magnesium cadmium indium iodide MgCdIn2I6 (space group No. 11), (10-2)-oriented surface
functional: r²SCAN+rVV10
surface energy σ: 0.18 J m⁻²

terbium silver antimonide Tb5Ag2Sb (space group No. 33), (010)-oriented surface
functional: r²SCAN+rVV10
surface energy σ: 1.20 J m⁻²